Simulation summary

NiPt3B2 in C2/m by DFT-r2SCAN → real part of the dielectric function at 633 nm -4.3, imaginary part of the dielectric constant at a wavelength of 633 nm 17